DFT results

We ran r²SCAN+rVV10 with HSE06 band edges on the Ga2Te5(121)/monoclinic Ga2O3(100) interface and found that its valence band step from Ga2O3 to Ga2Te5 is 2.70 eV and its conduction band step from Ga2O3 to Ga2Te5 is 0.0282 eV.

When Mo2GaC(0001) on ZnSnP2(110) is calculated with r²SCAN+rVV10, the shortest nearest-neighbor distance across the interface is 2.35 Å and the interface dipole potential step ΔV is 0.178 eV.

We ran r²SCAN+rVV10 on ScAl3(110) on Ge3N4(10-10) (remark: this method failed a lab check: work of separation) and found that its W_sep is 4.00 J/m².

We ran r²SCAN+rVV10 with HSE06 band edges on the InGaO3(0001)/LiNbO2(0001) interface and found that its valence band step from LiNbO2 to InGaO3 is -4.22 eV and its conduction band step from LiNbO2 to InGaO3 is -3.29 eV.

When Nb4AlC3(0001) on Bi2Se3(0001) is calculated with r²SCAN+rVV10 with HSE06 band edges (remark: this method failed a lab check: a barrier's change between two metals on one substrate), the EF − Ev at the interface is 0.610 eV.

We ran r²SCAN+rVV10 with HSE06 band edges on NiAl(110) on AgGaTe2(110) (remark: this method failed a lab check: a barrier's change between two metals on one substrate) and found that its Ec − EF at the interface is 0.226 eV and its EF − Ev at the interface is 0.832 eV.

When hexagonal C(0001) on Pt(111) is calculated with r²SCAN+rVV10, the W_sep is 0.599 J/m², the shortest nearest-neighbor distance across the interface is 3.28 Å and the work function difference (C minus Pt) is -1.57 eV.

When FePt(101) on CoF2(101) is calculated with r²SCAN+rVV10, the shortest nearest-neighbor distance across the interface is 1.97 Å and the interface dipole potential step ΔV is -0.626 eV.

We ran r²SCAN+rVV10 on Pb(111) on ZnWO4(010) (wolframite structure) and found that its interlayer distance at the interface is 2.89 Å.

We ran r²SCAN+rVV10 on the Au(111)/MgWO4(010) (wolframite type) interface and found that its interlayer distance at the interface is 2.72 Å.

We ran r²SCAN+rVV10 on P63/mmc Ti2InN(10-10) on Fm-3m BaS(100) (remark: this method failed a lab check: work of separation) and found that its W_sep is 0.432 J/m².

We ran r²SCAN+rVV10 with HSE06 band edges on R3c BaB2O4(11-20) on Fd-3m Ge(111) and found that its valence band step from Ge to BaB2O4 is -3.94 eV and its conduction band step from Ge to BaB2O4 is 2.11 eV.